formula	space group	functional	shear modulus [GPa]	Young's modulus of elasticity [GPa]
InAs2Se6	C2/c	r2SCAN+rVV10	8	20
La4O4TeSe	Cmmm	r2SCAN+rVV10	35	92
Al12MgSc3	Im-3m	DFT (r2SCAN)	67	161
Zn2CoMn9N12	P-3m1	DFT (r2SCAN)	129	325